When Co-site Ta at the Σ11 symmetric tilt grain boundary with (113) boundary plane and [1-10] tilt axis in fluorite CoSi2 (substituting on the most open Co site, one solute atom per 0.94 nm²) is calculated with r2SCAN meta-GGA (remark: not checked against measurements), the solute segregation energy, referenced to a substitutional site in bulk CoSi2 (negative values favour segregation) is -1.72 eV.